{"formula": "NiSi", "sg": "Pnma", "case": "N at a vacancy of Ni near Ni on Si's site", "xc": "RPBE", "remark": "not checked against measurements", "formation energy relative to that of off-center N on Si's site [eV]": -0.18}